Computed values

Crystal; Case; Theory; Remark; Result
Si(100)(2×1)-H, one H atop each dimer atom; etch step (*Si)2(*SiH)Si(OH) + HF(g) → (*Si)2SiF(OH) + *SiH2 (HF breaking the Si-Si dimer bond), simulation cell with a 1.18 nm² cross-section parallel to the surface; r2SCAN+rVV10; -; "zero-point correction to the activation barrier (from the adsorbed state) -0.14 eV; zero-point correction to the transition-state energy (relative to the separated reactants) -0.05 eV; zero-point correction to the adsorption energy before reaction 0.08 eV; zero-point correction to the reaction energy (from the separated reactants to the product) 0.04 eV"
α-cristobalite SiO2(101) with 4.9 single silanols per nm²; "reaction Hf-O-H* + LaCp3 → Hf-O-La(C5H5)2* + CpH (next cycle's ligand exchange; following O-H* + HfCl4 → O-HfCl3* + HCl and then O-HfCl3* + H2O → O-HfCl2(OH)* + HCl and then O-HfCl2(OH)* + H2O → O-HfCl(OH)2* + HCl and then O-HfCl(OH)2* + H2O → O-Hf(OH)3* + HCl; the grafted Hf is bonded to one O and one OH of the surface), 1.63 nm² cell"; r2SCAN+rVV10; -; "zero-point correction to the activation barrier (from the adsorbed state) -0.12 eV; zero-point correction to the transition-state energy (relative to the separated reactants) -0.08 eV; zero-point correction to the adsorption energy before reaction 0.04 eV; zero-point correction to the reaction energy (from the separated reactants to the separated products) 0.00 eV"
H/Si0.5Ge0.5(100)-(2×1) at a coverage of one H on each dimer atom; etch step (*Si)2(*SiH)Ge(OH) + H2O(g) → (*Si)(*SiH)Ge(OH)2 + *SiH (H2O breaking the Ge-Si back bond), at the Ge atom initially bonded to one O (1.81 Å) and three Si (2.40, 2.42, 2.46 Å), 2.42 Å bond cleaved, 1.22 nm² surface cell; r2SCAN+rVV10; one random arrangement of the alloy; "zero-point correction to the activation barrier (from the adsorbed state) -0.11 eV; zero-point correction to the transition-state energy (relative to the separated reactants) -0.04 eV; zero-point correction to the adsorption energy before reaction 0.07 eV; zero-point correction to the reaction energy (from the separated reactants to the product) 0.01 eV"